1. the reaction CH3NC(CH3)NCH* → CH3CNCH3* + HCN* on Ru(10-11): optB88-vdW//rev-vdW-DF2 (remark: the same calculation in rev-vdW-DF2 missed its lab check) barrier height from the adsorbed reactant to the transition state 0.65 eV
2. IrH* + * → Ir* + H* on Ir(111), with * a surface site: optB88-vdW//rev-vdW-DF2 (remark: the same calculation in rev-vdW-DF2 missed its lab check) barrier height from the adsorbed reactant to the transition state 0.42 eV
3. reaction Mo(Cp)* → Mo* + (Cp)* on Mo(321): optB88-vdW//rev-vdW-DF2 (remark: the same calculation in rev-vdW-DF2 missed its lab check) barrier height from the adsorbed reactant to the transition state 0.25 eV
4. reaction Rh(acac)(cod)* → Rh(cyclo[CH2CH2CHCHCH2CHCHCH])(acac)* + H* on Rh(111), acac: acetylacetonate, cod: 1,5-cyclooctadiene: RPBE//rev-vdW-DF2 (remark: the reactant is unbound in this method, so this means little) barrier height from the adsorbed reactant to the transition state 1.06 eV